Si-terminated bare CoSi$_{2}$(111) surface (outermost trilayer Si-Co-Si), surface Co atom (bonded to 7 Si, and to O and Ru of the adsorbate; 0.7 Å below the adsorbate-free surface's top heavy atom) beside reacted RuO4 (split into O3Ru (on Co and Si) and O (on Co and Si)), at a coverage of 0.91/nm² by r2SCAN on r2SCAN+rVV10 geometries (remark: other products may be lower) -> ground-state Bader charge of Co -0.64 e, Q$_{Bader}$ of Co (final state, incl. core-hole charge) -0.42 e